a single Cu adatom on Ru(0001) with Pb in a quarter of its top layer / transition-state theory on RPBE with PBEsol's prefactor (remark: not checked against measurements; the added element's arrangement is assumed) / per-path rate constant for hopping in the lowest-barrier direction at 25 °C 6700 s⁻¹ / per-path rate constant for hopping in the lowest-barrier direction at 100 °C 410000 s⁻¹ / per-path rate constant for hopping in the lowest-barrier direction at 250 °C 4.5e+07 s⁻¹ / per-path rate constant for hopping in the lowest-barrier direction at 400 °C 6.1e+08 s⁻¹